formula	system	theory	remark	result
a-In–Ga–Zn–O with cation ratio In:Ga:Zn = 3:1:2	O atom (neighbours Ga at 1.83 Å (which has 4 O), Ga at 2.02 Å (4 O), Zn at 2.12 Å (4 O), In at 2.14 Å (5 O); 1.69 Å from the defect) at an O vacancy (charge +2; the missing O was bonded to 1 In, 1 Ga and 2 Zn; nearest metals Ga at 1.9 Å, In at 2.4 Å, Zn at 2.4 Å, Zn at 2.9 Å and Zn at 3.0 Å), smeared by 1 eV, energy axis anchored to the peak position measured for ZnO	r2SCAN with half a core hole	such values missed their lab check; a learned potential made the glass; includes a lasting rearrangement of the glass	oxygen K-edge XAS onset (0.25 Mb cross-section threshold) 532.66 eV; centroid energy of the O K-edge absorption spectrum between 528 and 548 eV 539.29 eV; O K-edge XANES peak energy (peak 1 of 3) 535.9 eV; energy of the 2nd of 3 maxima in the oxygen K-edge X-ray absorption spectrum 540.9 eV; O K-edge photoabsorption peak location (no. 3 of 3) 546.9 eV
(100)-oriented tetragonal HfO2 film (P42/nmc) sandwiched between short-circuited silicon-terminated CoSi2(001) electrodes	8 cation planes thick, clamped to the polar phase's lattice, pseudocubic indices, fourfold axis in the plane along the polar phase's long axis, fluorite-type CoSi2 strained to fit the film, abrupt single-domain model	LDA on r2SCAN+rVV10 geometries	not checked against measurements; the electrode is strained by up to 5.6%; the film's middle turned polar	energy difference ΔE with respect to the equivalent polar-film capacitor 0 meV per formula unit